DFT results

crystal  space group  theory  result
Rb2AuTaS4  Fddd  r²SCAN+rVV10  field gradient Vzz (Au) -15.4 ×10²¹ V/m²; field gradient's asymmetry (Au) 0.21
BaRhPtIn2  P4/nmm  r2SCAN meta-GGA  field gradient Vzz (Pt) -11.2 ×10²¹ V/m²; field gradient's asymmetry (Pt) 0.00
La2IrPdSi4  Amm2  r2SCAN meta-GGA  field gradient Vzz (Ir) 3.40 ×10²¹ V/m²; field gradient's asymmetry (Ir) 0.65; quadrupole coupling size (Ir) 67.0 MHz; highest NQR line (Ir) 35.8 MHz
Li2Pt  P6/mmm  r2SCAN meta-GGA  field gradient Vzz (Pt) -29.4 ×10²¹ V/m²; field gradient's asymmetry (Pt) 0.00
Au2SiTe4  I-42m  r²SCAN+rVV10  field gradient Vzz (Au) -7.08 ×10²¹ V/m²; field gradient's asymmetry (Au) 0.00; quadrupole coupling size (Au) 93.6 MHz; highest NQR line (Au) 46.8 MHz; field gradient Vzz (Si) -0.10 ×10²¹ V/m²
Y2PtZn  Amm2  r2SCAN meta-GGA  field gradient Vzz (Pt) 22.0 ×10²¹ V/m²; field gradient's asymmetry (Pt) 0.66
CrPd3Au2  Cmmm  r2SCAN meta-GGA  field gradient Vzz (Au) -6.70 ×10²¹ V/m²; field gradient's asymmetry (Au) 0.22; quadrupole coupling size (Au) 88.7 MHz; highest NQR line (Au) 44.7 MHz
Zr4NiPt  I422  r2SCAN meta-GGA  field gradient Vzz (Pt) -10.7 ×10²¹ V/m²; field gradient's asymmetry (Pt) 0.00
Ti5Os2  R-3m  r2SCAN meta-GGA  field gradient Vzz (Os) -0.91 ×10²¹ V/m²; field gradient's asymmetry (Os) 0.00; quadrupole coupling size (Os) 18.8 MHz; highest NQR line (Os) 9.42 MHz
CaMg2Pt2  P4/mbm  r2SCAN meta-GGA  field gradient Vzz (Pt) -30.7 ×10²¹ V/m²; field gradient's asymmetry (Pt) 0.25
YbPdP  I41md  r2SCAN meta-GGA  field gradient Vzz (P) -1.65 ×10²¹ V/m²; field gradient's asymmetry (P) 0.22
V12PtSi3  Pmmm  r2SCAN meta-GGA  field gradient Vzz (Pt) -7.35 ×10²¹ V/m²; field gradient's asymmetry (Pt) 0.21
CaAuAl4  Cmcm  r2SCAN meta-GGA  field gradient Vzz (Au) 4.38 ×10²¹ V/m²; field gradient's asymmetry (Au) 0.91
wurtzite-stannite Ag2HgSnS4  -  r²SCAN+rVV10  field gradient Vzz (Hg) -4.93 ×10²¹ V/m²; field gradient's asymmetry (Hg) 0.85; quadrupole coupling size (Hg) 46.2 MHz; highest NQR line (Hg) 25.7 MHz
PtAgIn4  P4/mmm  r2SCAN meta-GGA  field gradient Vzz (Pt) 3.09 ×10²¹ V/m²; field gradient's asymmetry (Pt) 0.00
YIr2B2  Fddd  r2SCAN meta-GGA  field gradient Vzz (Ir) 24.4 ×10²¹ V/m²; field gradient's asymmetry (Ir) 0.01; quadrupole coupling size (Ir) 482 MHz; highest NQR line (Ir) 241 MHz
Ir2Sn3  C2/c  r2SCAN meta-GGA  field gradient Vzz (Ir) 16.3 ×10²¹ V/m²; field gradient's asymmetry (Ir) 0.78; quadrupole coupling size (Ir) 322 MHz; highest NQR line (Ir) 177 MHz
Sc4AuC2As  P-6m2  r2SCAN meta-GGA  field gradient Vzz (Au) 19.4 ×10²¹ V/m²; field gradient's asymmetry (Au) 0.00; quadrupole coupling size (Au) 257 MHz; highest NQR line (Au) 129 MHz
La7Pt2Ag2  Imm2  r2SCAN meta-GGA  field gradient Vzz (Pt) 25.8 ×10²¹ V/m²; field gradient's asymmetry (Pt) 0.25
Sr6IrBi2  P-62m  r²SCAN+rVV10  field gradient Vzz (Ir) -1.83 ×10²¹ V/m²; field gradient's asymmetry (Ir) 0.00; quadrupole coupling size (Ir) 36.1 MHz; highest NQR line (Ir) 18.0 MHz; field gradient Vzz (Bi) 0.16 ×10²¹ V/m²
Y2Pt6Ge  P-3m1  r2SCAN meta-GGA  field gradient Vzz (Pt) -17.2 ×10²¹ V/m²; field gradient's asymmetry (Pt) 0.08
Ti2CrIr  P4/mmm  r2SCAN meta-GGA  field gradient Vzz (Ir) -15.8 ×10²¹ V/m²; field gradient's asymmetry (Ir) 0.00; quadrupole coupling size (Ir) 312 MHz; highest NQR line (Ir) 156 MHz
Y2Au2GeSi  P-6m2  r2SCAN meta-GGA  field gradient Vzz (Ge) -2.32 ×10²¹ V/m²; quadrupole coupling size (Ge) 11.0 MHz; highest NQR line (Ge) 1.84 MHz
Sc3PN  Cmcm  r2SCAN meta-GGA  field gradient Vzz (P) -2.88 ×10²¹ V/m²; field gradient's asymmetry (P) 0.07; field gradient Vzz (N) -1.28 ×10²¹ V/m²; field gradient's asymmetry (N) 0.67; quadrupole coupling size (N) 0.633 MHz; highest NQR line (N) 0.582 MHz
CH6Cl5Hg2N3  C2221  r²SCAN+rVV10  field gradient Vzz (Hg) -47.8 ×10²¹ V/m²; field gradient's asymmetry (Hg) 0.22; quadrupole coupling size (Hg) 448 MHz; highest NQR line (Hg) 226 MHz; field gradient Vzz (C) 2.98 ×10²¹ V/m²
FeRhIr  P3m1  r2SCAN meta-GGA  field gradient Vzz (Ir) 3.02 ×10²¹ V/m²; field gradient's asymmetry (Ir) 0.00
Mg2PtGa3  P63/mmc  r2SCAN meta-GGA  field gradient Vzz (Pt) -8.61 ×10²¹ V/m²; field gradient's asymmetry (Pt) 0.00
SrIrIn4  Pmma  r2SCAN meta-GGA  field gradient Vzz (Ir) 1.32 ×10²¹ V/m²; field gradient's asymmetry (Ir) 0.87
C2H4Cl2HgN4  P21/c  r²SCAN+rVV10  field gradient Vzz (Hg) -44.7 ×10²¹ V/m²; field gradient's asymmetry (Hg) 0.16; quadrupole coupling size (Hg) 418 MHz; highest NQR line (Hg) 210 MHz
Ba8IrPt2  C2/m  r2SCAN meta-GGA  field gradient Vzz (Ir) -4.55 ×10²¹ V/m²; field gradient's asymmetry (Ir) 0.65; quadrupole coupling size (Ir) 89.9 MHz; highest NQR line (Ir) 48.0 MHz; field gradient Vzz (Pt) 6.90 ×10²¹ V/m²; field gradient's asymmetry (Pt) 0.54
Sr3Au6Ge2Si  P-3m1  r2SCAN meta-GGA  field gradient Vzz (Au) -35.1 ×10²¹ V/m²; field gradient's asymmetry (Au) 0.03; quadrupole coupling size (Au) 464 MHz; highest NQR line (Au) 232 MHz
BaAu2AsSe4  I222  r²SCAN+rVV10  field gradient Vzz (Au) -38.0 ×10²¹ V/m²; field gradient's asymmetry (Au) 0.08